At the G0W0 with the Bethe-Salpeter equation (from r²SCAN) level, cubic cesium scandium indium fluoride Cs2ScInF6 [Fm-3m] shows a lowest zero-momentum exciton energy E_X (G0W0/BSE) of 6.08 eV and a computed electron–hole binding energy counted in the optical gap E_opt of 1.02 eV.

Measurements on Fe0.2Co0.8 (alloy) find a saturation moment per atom of 1.95 μB. At the DFT-r2SCAN level, tetragonal Fe-Co compound FeCo4 [I4/m] shows a maximum local magnetic moment of 3.00 μB, a magnetic polarization J of 2.21 T, a magnitude of the spin polarization at the Fermi level of 64 % and an energy advantage of parallel spin alignment over the best alternative arrangement of 197 meV per magnetic atom.

According to r²SCAN+DMFT at 600 K with no U on the anions, orthorhombic Ti6SiN4 [Cmcm] has an optical spectral weight ratio SW_DMFT/SW_band (0.5 eV cutoff) of 98 %, a light transmittance τ_v (metal film, thickness 10 nm, DMFT) of 29 %, an α_sol (flat surface, DMFT) of 40.1 %, a DMFT-calculated linear absorption coefficient for 5000 nm light of 32.2 per μm, a DMFT-calculated reflectivity R at λ = 5000 nm of 88 % and a band gap in the paramagnetic state (DMFT optics) of 0.0 eV.

According to Boltzmann equation in r²SCAN+rVV10, orthorhombic Si2Se [Cmcm] (temperature: 300, grain: 1) (remark: without scattering by electrons) has a BTE-calculated mean phonon thermal conductivity κ_ph at 300 K using the r²SCAN functional of 20.21 W m-1 K-1, a worst-direction phonon thermal conductivity k_ph at 300 K (Boltzmann transport, r2SCAN) of 2.02 W m-1 K-1, a r2SCAN Boltzmann-transport lattice thermal conductivity anisotropy (highest/lowest direction) at 300 K of 15.71 and an isotropically averaged lattice contribution to the thermal conductivity at 300 K for a crystallite size of 1 nm (Boltzmann equation, r2SCAN functional) of 0.849 W m-1 K-1.

According to DFT-HSE06, thorite (ThSiO4) has a computed smallest direct gap of 7.00 eV and a computed SOC-corrected band gap of 6.92 eV.

According to PBEsol with the coupling to phonons, hexagonal Nd-Cu-Be compound NdCu4Be [P-6m2] has an electronic heat capacity coefficient γ_el of 16.12 mJ/(mol K²).

According to AMSET (on r²SCAN's bands), rhombohedral AlBaBO4 [R3] (wavelength: 430, thickness: 400, diameter: 20, bias: 0.8, gap: HSE06, bands: semilocal) has a photodiode electron mobility μ_n of 17.7 cm2/V·s and a hole mobility in the photodiode of 2.2 cm2/V·s.

At the HSE06, intrinsic part, bands filled at 300 K level, cubic bismuth selenide Bi5Se8 [F-43m] (remark: without its moments) shows an intrinsic spin Hall conductivity calculated with HSE06 of -1 ħ/e S/cm and a collinear spin Hall conductivity from HSE06 with spins parallel to the spin current of 0 ħ/e S/cm.

At the DFT-r2SCAN level, Ca3YIn4 [Im-3m] shows an electron-phonon resistivity at 300 K of 19.0 μΩ-cm.

Experiment gives Co2Zr (Fd-3m) a bulk modulus of 153 GPa. At the DFT-r2SCAN level, C15 Co2Zr [Fd-3m] shows a bulk modulus of 165 GPa.

At the DFT-r2SCAN level, monoclinic calcium zinc selenide CaZn2Se3 [Cc] shows a bulk modulus of 49 GPa.

According to DFT-r2SCAN, monoclinic HgAg2GeTe2S2 [C2] has a net magnetization of 0.00 Bohr magnetons per atom.

At the DFT-r2SCAN level, KAuSn [C2/m] shows a calculated density of 6.47 g/cm^3, a decomposition energy (negative if stable) of 20 meV per atom, a cohesive energy per atom of 2.85 eV atom⁻¹ and a Fermi-level density of states of 0.34 per eV per atom.

At the DFT-r2SCAN level, orthorhombic yttrium gallium oxide Y4Ga2O [Cmce] (no spin) shows a calculated density of 5.26 g/cm^3, a cohesive energy per atom of 4.89 eV atom⁻¹ and a Fermi-level density of states of 0.238 per eV per atom.

At the r²SCANh, of the electrons alone, at long wavelengths level, PbCuAsO4 [P-1] shows a birefringence of 0.084 and a refractive index of 1.993.

At the DFT-r2SCAN level, tetragonal yttrium iridium phosphide YIr2P [I4_1/amd] shows a calculated density of 12.14 g/cm^3, a decomposition energy (negative if stable) of -9 meV per atom, a cohesive energy per atom of 6.53 eV atom⁻¹ and a Fermi-level density of states of 0.44 per eV per atom.

According to DFT-HSE06, half-Heusler RhThSb has a computed smallest direct gap of 1.66 eV, a computed SOC-corrected band gap of 1.15 eV, a calculated density of 10.22 g/cm^3 and a decomposition energy (negative if stable) of -161 meV per atom.

According to DFT-r2SCAN, MgZn3Te4 [I-42m] has a high-frequency dielectric constant ε_∞ (r2SCAN) of 6.99.

According to r²SCAN+rVV10, the (10-13) surface of KScW2O8 [P-3m1] has a surface formation energy of 0.50 J m-2.

At the HSE06+D3 level, tetragonal cadmium indium tin arsenide CdIn2SnAs4 [I-42m] shows a net magnetization of 0.00 Bohr magnetons per atom.

According to DFT-r2SCAN, a (210)-oriented tetragonal barium bismuth oxide Ba5Bi2O2 surface [P4/mmm] has a surface formation energy of 0.49 J m-2.

According to DFT-HSE06, orthorhombic Cu2AgPS4 [Pmn2_1] has a computed band gap E_g of 2.46 eV.

According to DD-RSH-CAM with spin-orbit coupling, hexagonal sodium niobium sulfide NaNbS2 [P6_3/mmc] has a computed band gap E_g of 1.15 eV.

At the DFT-HSE06 level, spinel MnFe2O4 [Fd-3m] (remark: without scattering by spins) shows an a-axis lattice thermal conductivity at 300 K (BTE, HSE06) of 14.88 W m-1 K-1, a κ_L along b at 300 K (BTE, HSE06) of 14.88 W m-1 K-1, a HSE06 κ_ph(300 K) along the crystallographic c axis from the Peierls–Boltzmann equation of 14.88 W m-1 K-1, a Tr(κ_L)/3 of the isotope-pure crystal at 300 K from the phonon Boltzmann equation with HSE06 of 14.90 W m-1 K-1 and a phonon thermal conductivity in the direction of highest conductivity at 300 K from HSE06 Boltzmann transport calculations of 14.88 W m-1 K-1.

At the DFT-PBEsol level, ScMo [Pm-3m] shows a net magnetization of 0.00 Bohr magnetons per atom.

At the r²SCAN, from the Fermi surface level, orthorhombic vanadium tungsten boride VWB2 [Amm2] shows a mean plasma energy ħω_p of 5.72 eV.

At the AMSET without the carriers' screening of phonons (r²SCAN's bands fitted to HSE06's, with spin-orbit coupling) level, GeSi2Te6 [C2/c] shows a fraction of hole scattering due to polar phonons in the pure crystal at 600 K of 92 %, an AMSET peak σS² along the most favorable axis divided by σS² along the least favorable axis at equal p-type doping and 600 K of 1.5, a maximum p-type power factor along the best axis at 600 K from AMSET of 8.0 μW/(cm K²), a σ (p = 10¹⁹ cm⁻³, 600 K, AMSET) of 57 S/cm and an AMSET-calculated mobility at 600 K for a hole concentration of 10¹⁹ cm⁻³ of 36 cm2/V·s.

According to DFT-r2SCAN, orthorhombic strontium copper silicide SrCu4Si [Cmmm] has a formation energy per atom of -0.17 eV atom⁻¹.

At the r²SCAN, from the Fermi surface level, Ba2MgCd6 [P-3m1] shows a mean plasma energy ħω_p of 4.23 eV.

At the DFT-r2SCAN level, rhombohedral ordered Ge0.125Si0.875 [R-3m] shows a volume of 20.4 Å³/atom.

At the DFT-PBEsol level, hexagonal chromium zinc gallium carbide Cr4ZnGaC2 [P-6m2] shows a formation energy per atom of -0.15 eV atom⁻¹.

According to DFT-r2SCAN, ZnScGaO4 [R3m] has a formation energy per atom of -2.58 eV atom⁻¹.